[r2SCAN] Pd3In (space group No. 59), Mg-for-In substitution, 1 in 8: lattice parameter along the a axis = 4.601 Å, b lattice parameter = 5.802 Å, c = 4.767 Å, avg. dopant–NN distance (12 neighbors) = 2.812 Å, ΔV/V (per-atom volumes) = -0.518 %
[r2SCAN] Ti2Al3 (space group No. 83): lattice parameter along the a axis = 6.291 Å, c = 4.017 Å, crystal density = 3.691 g/cc, average nearest-neighbor distance ⟨d_NN⟩ = 2.709 Å, shortest nearest-neighbor distance = 2.692 Å
[HSE06] SrAl2O4 (space group Ama2): lattice parameter along the a axis = 8.502 Å, b lattice parameter = 8.848 Å, c = 5.146 Å
[r2SCAN] Mg6Rh2Pt (space group No. 164), Cu-for-Rh substitution, 1 in 8: lattice parameter along the a axis = 4.522 Å, c = 8.517 Å, avg. dopant–NN distance (14 neighbors) = 2.984 Å, ΔV/V (per-atom volumes) = 0.615 %
[HSE06] Rb2NaLiTe2 (space group No. 115): lattice parameter along the a axis = 5.092 Å, c = 8.168 Å, crystal density = 3.576 g/cc, average nearest-neighbor distance ⟨d_NN⟩ = 3.273 Å, average bond length from Rb to its 9 closest atoms = 3.764 Å
[PBEsol] Au3Cu (space group No. 65): lattice parameter along the a axis = 4.067 Å, b lattice parameter = 4.071 Å, c = 7.540 Å, crystal density = 17.41 g/cc, average nearest-neighbor distance ⟨d_NN⟩ = 2.709 Å, average bond length from Cu to its 12 closest atoms = 2.728 Å
[r2SCAN] PtNiAl3 (space group No. 156), Co-for-Pt substitution (site 2 of 3), 1 in 12: lattice parameter along the a axis = 4.100 Å, c = 15.13 Å, avg. dopant–NN distance (11 neighbors) = 2.593 Å, ΔV/V (per-atom volumes) = -0.773 %
[r2SCAN] BeGePAs (space group No. 9): lattice parameter along the a axis = 7.485 Å, b lattice parameter = 7.485 Å, c = 6.490 Å
[r2SCAN] CaMgYZn (space group No. 216): lattice parameter along the a axis = 7.457 Å, crystal density = 3.503 g/cc, average nearest-neighbor distance ⟨d_NN⟩ = 3.229 Å, shortest nearest-neighbor distance = 3.229 Å
[r2SCAN] LaPdGa2Al4 (space group No. 123), Au-for-Pd substitution, 1 in 4: lattice parameter along the a axis = 4.306 Å, c = 8.179 Å, avg. dopant–NN distance (8 neighbors) = 2.608 Å, ΔV/V (per-atom volumes) = 0.651 %
[HSE06] Cs2SrF4 (space group I4/mmm): lattice parameter along the a axis = 4.765 Å, c = 15.03 Å
[HSE06] Mg3HgTe4 (space group No. 215): lattice parameter along the a axis = 6.484 Å, crystal density = 4.775 g/cc, average nearest-neighbor distance ⟨d_NN⟩ = 2.801 Å, average bond length from Te to its 4 closest atoms = 2.808 Å